Computed values

Within PET-OMAD-S (machine-learned potential), Au3Ca2Si (Pmm2) (remark: without LO-TO splitting) is found to have a top optical phonon of 322 cm-1.